Computed values

Crystal & Symmetry & Case & Functional & Result & expt. \\
\hline
ZnSe & Fm-3m & - & r²SCAN & calculated band gap 0.0 eV & ZnSe (F-43m): band gap = 2.7 eV (bulk) \\
EuCdZnP$_2$ & P3m1 & -1.5% biaxial strain parallel to (11-20) & MACE-MPA-0 (machine-learned potential) & energy relative to the unstrained cell 3.459 meV/atom; mean in-plane stress, positive in tension -1.729 GPa & - \\